Calculated properties

- Tl3Ce3InS8 in R-3m: r2SCAN+rVV10 size of the spin moment per cerium atom with spin-orbit interaction included 0.70 Bohr magnetons, total spin magnetic moment with spin-orbit coupling 0.66 μB per formula unit